Calculated properties

When a neutral As vacancy in InAlAsSb (P-4m2) (32-atom cell, from the pure elements) is calculated with PET-OMat-S (machine-learned potential), the formation energy E_f is 2.60 eV. We ran DFT-PBEsol on the neutral point defect Zn_La in La₂RuZn₃ (R3̄m, #166) (24-atom supercell, elemental reference states) and found that its formation energy E_f is 0.58 eV. When a neutral Sb vacancy (8-fold site) in SrZnSb2 (P4/nmm) (32-atom cell, from the pure elements) is calculated with DFT (r2SCAN) (remark: doubtful), the formation energy E_f is 1.25 eV. We ran DFT (r2SCAN) on the neutral point defect V_Sc (10-fold site) in Sc₄InS₂ (Cmcm, #63) (28-atom supercell, elemental reference states) and found that its formation energy E_f is 2.19 eV. We ran optB88-vdW on the neutral point defect Mg_Mo in Mg₃MoO₆ (R3, #146) (70-atom supercell, elemental reference states) (remark: doubtful: it includes the strain energy of another functional's geometry) and found that its formation energy E_f is 7.56 eV. We ran r2SCAN+D4 on the neutral point defect V_Si in Cs₂ZnSi (Cmcm, #63) (32-atom supercell, elemental reference states) and found that its formation energy E_f is 1.80 eV. When the neutral point defect Cd_Te in Cd₃S₂Te (P6₃mc, #186) (48-atom supercell, elemental reference states) is calculated with MACE-MPA-0 (machine-learned potential), the formation energy E_f is 1.89 eV. When a neutral O vacancy (site 2 of 6) in Al4GeSiO10 (Amm2) (48-atom cell, from the pure elements) is calculated with DFT-PBEsol, the formation energy E_f is 6.66 eV. We ran WC on the neutral point defect Oᵢ in RbNaTeBr₆ (P312, #149) (27-atom supercell, elemental reference states) (remark: doubtful: it includes the strain energy of another functional's geometry) and found that its formation energy E_f is -0.01 eV. When the neutral point defect Liᵢ in UOSe (P4/nmm, #129) (24-atom supercell, elemental reference states) is calculated with rMS-RPBEl (remark: doubtful: it includes the strain energy of another functional's geometry), the formation energy E_f is -0.14 eV. We ran OFR2 on the neutral point defect Yᵢ in LaYPS (R3m, #160) (52-atom supercell, elemental reference states) (remark: doubtful: it includes the strain energy of another functional's geometry) and found that its formation energy E_f is 4.37 eV. We ran DFT-PBEsol on a neutral S vacancy (site 6 of 7) in MgZn7S7Te (P1) (32-atom cell, from the pure elements) and found that its formation energy E_f is 3.63 eV.